Within HSE06 hybrid DFT, AuCLa₂Rh (P4/mmm) is found to have a calculated energy gap of 0.0 eV.
Ge₃RuY (I4mm) was studied in r2SCAN meta-GGA, where its mass density equals 7.152 g/cc, its mean nearest-neighbor separation equals 2.523 Å, its lattice parameter a equals 4.336 Å, its lattice parameter c equals 10.07 Å and its mean bond length between the Ru site and its 5 nearest neighbours equals 2.389 Å.
ScIn2Al (I-4m2) was studied in r2SCAN meta-GGA, where its formation energy from the elements equals -0.3 eV per atom.
YRu2SiP (I4mm) was studied in r²SCAN+rVV10, where its formation energy from the elements equals -1.1 eV per atom.
Within PET-OMAD-S (machine-learned potential), AlCdSbTe (R3m) is found to have a volume of 31 Å^3/atom.
Al₂AsGa₄Sb₅ (C222) was studied in PET-MAD-S 1.6 (machine-learned potential) (remark: doubtful: the cell and its end members may not have kept one structure), where its mixing energy relative to Ga₂AlSb₃ and Ga₂AlAs₃ in the F222 structure equals 16.37 meV atom⁻¹.
Br₈CsRb₃ (Cm) was studied in r2SCAN meta-GGA, where its formation energy from the elements equals -1.5 eV per atom.
Within mBEEF, F₃Li₂Na (Immm) is found to have a volume of 10 Å^3/atom.
InPt₃ (Cmmm) was studied in HSEsol+SOC, where its average DOS within approximately ±0.2 eV of the Fermi level equals 0.317 states/eV per atom and its mean carrier speed at the Fermi energy equals 5.774 10⁵ m/s.
Within HSE12, SrNiAuZn (R3m) is found to have an average DOS within approximately ±0.2 eV of the Fermi level of 0.338 states/eV per atom and a mean carrier speed at the Fermi energy of 7.552 10⁵ m/s.
Within rMGGAC, Mg₂PbS₃ (P3̄m1) is found to have a m_e* of 0.46 mₑ.
Be4TeS3 (Pm) was studied in MACE-MPA-0+D3(BJ) (machine-learned potential), where its modulus of rigidity (Hill average) equals 20.61 GPa, its E_Hill equals 51.14 GPa, its highest phonon frequency at q = 0 for the cell used in the calculation equals 577.3 cm⁻¹, its mixing energy relative to BeTe and BeS in the R3̄m structure equals 53.93 meV atom⁻¹ and its ν (Hill average) equals 0.241.
GaInPSb (Pmm2) (uniaxial [100] strain of -1.5%) was studied in r2SCAN meta-GGA (remark: without LO-TO splitting), where its highest-frequency Γ mode without LO–TO splitting equals 322 cm⁻¹.
IrNiPt₂Ta₂Zn₂ (C222) was studied in HSE06 hybrid DFT, where its volume equals 15 Å^3/atom.
Within PET-OMat-S (machine-learned potential), Nb2Mo3Si (Cmmm) is found to have a polycrystalline transverse sound velocity of 2.437 km/s and a Debye temperature Θ_D from the average sound velocity of 324.7 K.
Within DFT (PBEsol), AlBaCd (I4/mmm) is found to have a volume of 30 Å^3/atom.